{"formula": "diamond cubic Si", "sg": "Fd-3m", "case": "Zn on Si's site next to Zn on Si's site, charge -1, spin 1/2, about C2h symmetry, nucleus: Si with 4 Si at 2.35 to 2.36 Å, 3.81 Å from the atom with the most spin, mean of 4 alike", "xc": "r2SCAN on HSE06 geometries", "remark": "probably depends on the cell's size", "net spin within the atom's Voronoi cell [electrons]": 0.016}